Simulation summary

We ran PBE on NaLiTaNbO6 [R3] ((0001)-plane biaxial strain: +1.2%) and found that its out-of-plane strain normal to (0001) is -0.648 %. We ran PET-OMAD-S (machine-learned potential) on YGaInN3 [Cm] and found that its heat of formation is -0.70 eV per atom. When Ti4NbN5 [I4/m] ((001)-plane biaxial strain: +1.5%) is calculated with PET-OMat-S (machine-learned potential), the cell volume per atom is 10.1 Å³/atom. When Lu2YAl3O9 [Cmmm] is calculated with PBE, the cell volume per atom is 10.0 Å³/atom. We ran PBEsol on Ag3Sb [Pmmn] (+1% biaxial strain in the (010) plane) and found that its D(E) averaged from about 0.2 eV below to about 0.2 eV above E_F is 0.230 states/eV per atom, its strain energy is 1.440 meV/atom and its average in-plane stress (tensile positive) is 1.225 GPa. We ran LDA+U on GdPtHgCd [F-43m] (under uniaxial strain of +2.4% in the [111] direction) and found that its calculated band gap is 0.00 eV. When IrCu3Al8 [C2] is calculated with PBE (remark: doubtful: it includes the strain energy of another functional's geometry), the heat of formation is -0.29 eV per atom. We ran PBE on Sn3TlN [Pm-3m] and found that its D(E) averaged from about 0.2 eV below to about 0.2 eV above E_F is 0.589 states/eV per atom.